Calculations on interstitial F in amorphous In-Ga oxide (In:Ga = 1:5) with hybrid DFT (HSE06) (remark: a learned potential made the glass; not checked against measurements; a lower hop is often missed; one hop doesn't show how mobile it is) yield a σ over sites of the minimum single-hop migration barrier, F at q = -1 of 0.47 eV. Calculations on germanium on the indium sublattice at the In core of an undissociated 60° perfect dislocation in InP (F-43m, cubic) (Burgers vector 1/2⟨110⟩, line along ⟨110⟩, glide plane (111), core structure: glide set, with a 5/7 ring and a single period, one defect per 16.7 Å of line) with HSE06 on r2SCAN geometries (remark: not checked against measurements) yield a most stable charge state at the dislocation core with the Fermi level at mid-gap of 1 e and an equilibrium charge state q in the bulk for EF = E_VBM + Eg/2 of 1 e. Calculations on the aqueous cleavage of the Si-As bond of SiF3-AsH2 (a cluster model of arsenic-doped silicon) by HF (with 3 extra explicit water molecules and 1 M etchant, via an associative route other than the lowest route identified) with PBE0-D3(BJ)/SMD//B3LYP-D4 (remark: this method missed its lab check; a structure keeps a stray imaginary mode) yield a Gibbs free energy of activation ΔG‡ at 25 °C for the greatest climb from the reactants or any previously reached minimum of 40.3 kJ mol⁻¹. Calculations on the Y-Cl pair (Y_Al–Cl_O) in alpha-Al2O3 (R-3c, rhombohedral) (charge 0, spin 1/2, about C1 symmetry, nucleus: O with 3 Al at 1.80 to 1.91 Å and 1 Y at 2.16 Å, 2.16 Å from the atom with the most spin) with r2SCAN on HSE06 geometries (remark: this charge is never the stable one; in a test radical the isotropic part was over 25% off the all-electron value) yield an isotropic ¹⁷O hyperfine constant A_iso of -2.96 MHz and an A_dip(¹⁷O) (A∥ = A_iso + 2A_dip) of -3.80 MHz.